DFT results

* Pt₂W (No. 71): DFT (r2SCAN) resistivity at 300 K of a square wire 8 nm wide in r2SCAN 13.3 μΩ cm
* ZrTaSi (I4/mmm): DFT (r2SCAN) resistivity at 300 K of a square wire 8 nm wide in r2SCAN 36.8 μΩ cm
* Mo₄N₃ (No. 44): DFT (r2SCAN) resistivity at 300 K of a square wire 8 nm wide in r2SCAN 47.8 μΩ cm
* KNb₆Se₈ (No. 174): DFT (r2SCAN) resistivity at 300 K of a square wire 8 nm wide in r2SCAN 109.6 μΩ cm